* interstitial Na atom in organosilicate glass (SiCOH) with a single methyl group per Si, defect charge 0, energetically preferred site of each cell, arithmetic mean over cells: HSE06 on r2SCAN geometries (remark: not checked against measurements; the glass is a bond-switching model) solution energy relative to a free sodium atom 0.11 eV
* interstitial Co atom in organosilicate glass (SiCOH) with a single methyl group per Si, q = -1, midgap Fermi level, mean over the most stable site in each supercell: PBEsol on r2SCAN geometries (remark: not checked against measurements; the glass is a bond-switching model) dissolution energy relative to bulk Co 5.82 eV, solution energy relative to a free cobalt atom 0.00 eV
* tungsten disilicide (WSi$_2$) (space group I4/mmm), Ni$_{\mathrm{W}}$ defect, chemical potentials bounded by the elemental phases or spontaneous vacancy formation, competing compounds not considered: r²SCAN (remark: not checked against measurements; may not be converged with the cell's size) dissolution energy of Ni from bulk Ni (W-rich) 1.96 eV, dissolution energy of Ni from bulk Ni (Si-rich) 1.02 eV
* Os (space group P63/mmc), Al on Os's site: optB86b-vdW on r2SCAN geometries (remark: not checked against measurements) dissolution energy of Al, referenced to bulk Al -0.06 eV
* scandium trialuminide (Al$_3$Sc) (space group Pm$\bar{3}$m), Mo$_{\mathrm{Al}}$ defect, chemical potentials bounded by the elemental phases or spontaneous vacancy formation, competing compounds not considered: PBEsol on r2SCAN geometries (remark: not checked against measurements) dissolution energy of Mo from bulk Mo (Al-rich) 0.92 eV, dissolution energy of Mo from bulk Mo (Sc-rich) 0.29 eV
* Ti2AlC (space group P63/mmc), H trapped at a vacancy of Ti, H next to 3 Ti, one Al atom moved from its own site to a site of Ti, including the vacancy's formation, H taken from H2 gas, removed Ti referred to the pure element: PBEsol on rescaled r2SCAN geometries (remark: not checked against measurements) solution energy without ZPE correction 3.38 eV, heat of solution with the ZPE correction calculated in r2SCAN 3.45 eV
* glassy AlN, one H2 molecule, energetically preferred site in one glass model, centered 2.36 Å from the nearest atom of the unperturbed network, closest approach H–N at 2.20 Å: r2SCAN on r2SCAN+rVV10 geometries (remark: not checked against measurements; a learned potential made the glass; for the intact gas, which may also react with the glass) energy of solution from the gas phase (negative if energetically favourable) 0.74 eV
* hydrogenated amorphous Si network (H$_{12}$Si$_{108}$) in which 10% of the atoms are H, one CO molecule, energetically preferred site in one glass model, centered 2.34 Å from the nearest atom of the unperturbed network, closest approach C–H at 2.35 Å: r2SCAN on r2SCAN+rVV10 geometries (remark: not checked against measurements; a learned potential made the glass; for the intact gas, which may also react with the glass) energy of solution from the gas phase (negative if energetically favourable) 0.22 eV
* p-OSG (SiCOH) with 2 CH3 per 3 Si (cell composition Si$_{27}$C$_{18}$O$_{45}$H$_{54}$), one He atom, energetically preferred site in one glass model, centered 3.29 Å from the nearest atom of the unperturbed network, closest approach He–O at 3.29 Å: r2SCAN+rVV10 (remark: not checked against measurements; the glass is a bond-switching model) energy of solution from the gas phase (negative if energetically favourable) -0.02 eV, change in zero-point energy on dissolution 0.01 eV
* TaN (space group P-62m), H trapped at a vacancy of N, H next to 5 Ta and 2 N, including the vacancy's formation, H taken from H2 gas, removed N referred to the pure element: PBEsol on rescaled r2SCAN geometries (remark: not checked against measurements) solution energy without ZPE correction 3.64 eV, heat of solution with the ZPE correction calculated in r2SCAN 3.69 eV
* Li_i in a-SiBCN:H (8% H), q = +1, midgap Fermi level, mean over the most stable site in each supercell: r²SCAN (remark: not checked against measurements; the glass is a bond-switching model; the guest binds to a flaw of the glass in some cells; the glass settled further in some cells) dissolution energy relative to bulk Li -1.42 eV, solution energy relative to a free lithium atom -2.99 eV
* OsAl (space group Pm$\bar{3}$m), N$_{\mathrm{i}}$ defect, most stable position, N coordination: 2 Al + 4 Os, N source: N$_2$(g): PBEsol on rescaled r2SCAN geometries (remark: not checked against measurements) solution energy without ZPE correction 0.92 eV, heat of solution with the ZPE correction calculated in r2SCAN 0.95 eV